Compound	Space group	Case	Method	Remark	Result
HfVMn4	F-43m	Zr substituting for Hf, 1 in 4	TM	doubtful	mean density of states in a window of roughly ±0.4 eV centred on E_F 1.298 states/eV per atom; spin polarisation in the vicinity of the Fermi level 13.48 %; total magnetic moment per cell 10.99 μ_B; maximum site-projected spin moment 0.887 μ_B
titanium indium oxide Ti3InO	Cmcm, No. 63	neutral Ti vacancy (15-fold site), supercell size: 30 atoms	GGA-PBEsol	-	mean density of states in a window of roughly ±0.4 eV centred on E_F 0.662 states/eV per atom
intermetallic Ba2SrPd4Sn3	P-4m2, No. 115	neutral Pd vacancy (site 3 of 3), supercell size: 30 atoms	r²SCAN	-	mean density of states in a window of roughly ±0.4 eV centred on E_F 0.614 states/eV per atom
intermetallic Ba4SrCa3Bi4	I-42m, No. 121	-	r²SCAN	-	mean density of states in a window of roughly ±0.4 eV centred on E_F 1.116 states/eV per atom; G_VRH 12.61 GPa; E_Hill 32.30 GPa; enthalpy of mixing ΔH_mix from the P4/nmm end members BaCaBi and BaSrBi 5.621 meV atom⁻¹; polycrystalline Poisson's ratio ν (Hill average) 0.281; longitudinal wave velocity of the polycrystalline aggregate 2.753 km s⁻¹
intermetallic NiPd5Sn8	P1, No. 1	-	HSE	-	mean density of states in a window of roughly ±0.4 eV centred on E_F 0.323 states/eV per atom
yttrium iridium rhodium germanide Y2IrRh3Ge4	C222, No. 21	-	TM	-	mean density of states in a window of roughly ±0.4 eV centred on E_F 0.457 states/eV per atom
In4Al2N3P3	Cm	neutral In vacancy (next to 1 N and 3 P), 36-atom cell	LDA	-	mean density of states in a window of roughly ±0.4 eV centred on E_F 0.133 states/eV per atom
scandium zinc nitride Sc4ZnN3	P6_3/mmc, No. 194	C replacing N (site 2 of 2), dopant: C, 5.56%	r²SCAN	-	mean density of states in a window of roughly ±0.4 eV centred on E_F 0.374 states/eV per atom
platinum boride Pt3B	P222_1, No. 17	Ga replacing B, 1 out of 8	r2SCAN+SOC	-	mean density of states in a window of roughly ±0.4 eV centred on E_F 0.481 states/eV per atom
intermetallic BaPtGa3	C2/c, No. 15	Cd replacing Ga (5-fold site), 1 out of 18	HSE12s	-	mean density of states in a window of roughly ±0.4 eV centred on E_F 0.397 states/eV per atom
TaPtGe	Pnma	-	GGA-PBEsol	-	mean density of states in a window of roughly ±0.4 eV centred on E_F 0.549 states/eV per atom
intermetallic Zr2V3Ir	P6_3/mmc, No. 194	-	GGA-PBEsol	-	mean density of states in a window of roughly ±0.4 eV centred on E_F 1.057 states/eV per atom
intermetallic Hf3Zr3GaBi2	P-62m, No. 189	neutral Bi vacancy, supercell size: 27 atoms	GGA-PBEsol	-	mean density of states in a window of roughly ±0.4 eV centred on E_F 0.667 states/eV per atom
HfTaSe3Te	P3m1, No. 156	I replacing Te, 1 out of 4	rVV10	-	mean density of states in a window of roughly ±0.4 eV centred on E_F 0.379 states/eV per atom
niobium cobalt ruthenium silicide Nb3CoRu2Si3	Amm2, No. 38	-	rSCAN	-	mean density of states in a window of roughly ±0.4 eV centred on E_F 0.702 states/eV per atom
cesium lutetium bismuth sulfide Cs2Lu2Bi2S	I4/mmm, No. 139	-	r2SCAN+SOC	-	mean density of states in a window of roughly ±0.4 eV centred on E_F 0.198 states/eV per atom
strontium calcium zinc nitride SrCa2ZnN	P4/mmm, No. 123	neutral Zn vacancy, supercell size: 30 atoms	HSE	-	mean density of states in a window of roughly ±0.4 eV centred on E_F 0.539 states/eV per atom
Cu9GaAl2	P4/mmm	Cd substituting for Al, 1 in 8	r2SCAN+SOC	-	mean density of states in a window of roughly ±0.4 eV centred on E_F 0.277 states/eV per atom
intermetallic Mg10NiRh7Bi2	I4/mmm, No. 139	dopants on mutually distant sites	r2SCAN-L	-	mean density of states in a window of roughly ±0.4 eV centred on E_F 0.491 states/eV per atom
lutetium silicide Lu5Si3	P6_3/mcm, No. 193	-	HSE	-	mean density of states in a window of roughly ±0.4 eV centred on E_F 0.384 states/eV per atom
intermetallic Co2AuCu3Sn6	P312, No. 149	Fe replacing Co (next to 2 Cu and 6 Sn), 1 out of 6	WC	-	mean density of states in a window of roughly ±0.4 eV centred on E_F 0.545 states/eV per atom; spin polarisation in the vicinity of the Fermi level -5.77 %; total magnetic moment per cell 1.582 μ_B; maximum site-projected spin moment 1.692 μ_B
intermetallic RuPt	C2/m, No. 12	Pd replacing Pt, 1 out of 18	r²SCAN	-	mean density of states in a window of roughly ±0.4 eV centred on E_F 0.970 states/eV per atom
Cu2ZnO4	R3m	neutral Cu vacancy (6-fold site), 28-atom cell	r²SCAN	-	mean density of states in a window of roughly ±0.4 eV centred on E_F 0.706 states/eV per atom
TiMo3Se8	P-6m2	-	MVS	-	mean density of states in a window of roughly ±0.4 eV centred on E_F 0.151 states/eV per atom